DFT results

When Al$_4$B$_2$N$_2$As$_3$P in P1, no. 1 is calculated with r2SCAN, the cell volume per atom is 15 Å³ per atom.